Computed values

compound, system, functional, remark, length of the shortest silicon–oxygen bond [Å], longest Si-O bond distance [Å], r(Si_surf–C_ads) [Å]
"dried amorphous SiO2, with strained, exposed Si and 1.4 free OH per nm²", "surface Si atom (bonded to 3 O, and to C of the adsorbate; 1.3 Å below the adsorbate-free surface's top heavy atom) beside reacted CF2 (inserted into a surface Si-O bond), coverage 0.69 per nm²", r2SCAN+rVV10, "one small patch, and a learned potential made the glass; the surface is metastable, as it has a lower form; other products may be lower", 1.63, 1.66, 1.93